vdW-DF-cx predicts that Sr₂Ir₃O₈ in C2/m, monoclinic has a density of electronic states g(E) within roughly 0.4 eV on either side of the Fermi level of 0.503 states/eV per atom and a maximum local spin moment of 0.000 μB. MVS predicts that Mo3PtSe3STe4 in Cm has a density of electronic states g(E) within roughly 0.4 eV on either side of the Fermi level of 0.296 states/eV per atom. r2SCAN gives ZrIBr₂ in Cmcm, orthorhombic (remark: doubtful: the cells may differ in a second way, such as a distortion that only some of them made, so their differences needn't come from the stated change) a density of electronic states g(E) within roughly 0.4 eV on either side of the Fermi level of 0.523 states/eV per atom. r2SCAN gives a neutral vacancy on the W sublattice in W₂TiMoTe₈ in P6̄m2, hexagonal (36-atom supercell) a density of electronic states g(E) within roughly 0.4 eV on either side of the Fermi level of 0.472 states/eV per atom.